Simulation summary

We ran PBEsol on tetragonal WTi2Al [P42/mmc, tetragonal] and found that its density of electronic states g(E) within roughly 0.2 eV on either side of the Fermi level is 1.444 states/eV per atom.
We ran HSE06 on cubic TaAgCo4 [F-43m, cubic] and found that its density of electronic states g(E) within roughly 0.2 eV on either side of the Fermi level is 0.539 states/eV per atom, its degree of spin polarisation around E_F is -28.35 % and its max. atomic spin moment m_s is 2.028 μ_B.